With DFT-PBE, we obtain for NiCuBe2 (space group Fm-3m) a formation energy of -0.27 eV per atom. Calculations on ordered Zr₃Sn₀.₅Si₀.₅ (space group Pm3̄) with DFT (r2SCAN) yield a formation energy of -0.36 eV per atom. With DFT (r2SCAN), we obtain for Cr2B (space group I4/mcm) a formation energy of -0.22 eV per atom. Calculations on the zirconium chromium hydride Zr₂CrH₆ (space group I4/mmm) with DFT (r2SCAN) yield a formation energy of -0.42 eV per atom. Calculations on AgAu intermetallic (space group Pmma) with DFT (r2SCAN) yield a formation energy of -0.07 eV per atom. Experimentally, Ag0.5Au0.5 (alloy, Fm-3m) has a formation enthalpy of -0.95 kcal/mol (solid solution). With r²SCAN+rVV10, we obtain for the calcium iron boride CaFeB (space group P4/nmm) a formation energy of -0.14 eV per atom. Calculations on K₂PoI₆ (space group P4₂/m) with r²SCAN+rVV10 yield a formation energy of -0.88 eV per atom. With r²SCAN+rVV10, we obtain for the lithium copper bromide LiCuBr₄ (space group P1̄) a formation energy of -0.69 eV per atom. With DFT-PBEsol, we obtain for MgTa₂Ni₉ intermetallic (space group P3̄m1) a formation energy of -0.32 eV per atom. Calculations on the tantalum ruthenium boride Ta₃RuB₄ (space group Immm) with DFT-PBE yield a formation energy of -0.52 eV per atom. With DFT (r2SCAN), we obtain for the vanadium aluminum nitride V₃AlN (space group Pm3̄m) a formation energy of -0.70 eV per atom. Calculations on Pb2Cl3F (space group Fmm2) with hybrid DFT (HSE06) yield a formation energy of -1.48 eV per atom.